Simulation summary

| Compound | Method | Remark | Result |
|---|---|---|---|
| Ti5Al2C3(0001) [R-3m]/SrTiO3(100) [Pm-3m] interface | r²SCAN+rVV10 | - | shortest distance across 2.05 Å; interface dipole 0.82 eV |
| VPd3 on Ge(001) | r²SCAN | - | interface energy -0.20 J/m² |
| rock salt-type BaO(110)/Ni(111) interface | r²SCAN+rVV10 | this method failed a lab check: a work of adhesion's change between two substrates | work of separation 1.31 J/m²; work of adhesion (at most twice the metal's surface energy) 1.31 J/m²; contact angle 118 degrees |
| ScPt(110) [Pm-3m]/PtSn(10-10) [P63/mmc] interface | r²SCAN+rVV10 | - | work of separation 2.21 J/m²; shortest distance across 2.61 Å; contact potential -0.82 eV |
| Li–CdS(0001) interface | r²SCAN | - | interface energy -4.39 J/m² |
| fluorite-type NiSi2(111)/Ti(0001) interface | r²SCAN+rVV10 | - | spacing 1.68 Å |
| LaOF(100) [P4/nmm]/AlInP2(100) [P-4m2] [zincblende (110)] interface | r²SCAN+rVV10 with HSE06 band edges | - | valence offset (film less substrate) -2.82 eV; conduction offset (film less substrate) 1.39 eV |
| CeO2(111) [Fm-3m]/MoSe2(0001) [P63/mmc] interface | r²SCAN+rVV10 | - | work of separation 0.37 J/m²; shortest distance across 3.08 Å; interface dipole 0.03 eV |
| interface between largely disordered Mg3Mo and amorphous HfO2, with 4.5 interfacial O atoms per nm² | r²SCAN | a learned potential made the glass; this method failed its lab check | effective work function 3.494 eV |
| Mo2B(101) [I4/mcm]/YFeO3(001) [Pnma] interface | r²SCAN+rVV10 | this method failed a lab check: work of separation | work of separation 2.73 J/m² |
| C2/m SrBi2O4(100) on I4/mmm Ba2ZrO4(001) | r²SCAN+rVV10 | - | work of separation 0.37 J/m²; shortest distance across 3.07 Å; interface dipole 0.06 eV |
| TiC(100) [Fm-3m]/In2Si2O7(110) [C2/m] interface | r²SCAN+rVV10 | this method failed a lab check: work of separation | work of separation 1.09 J/m² |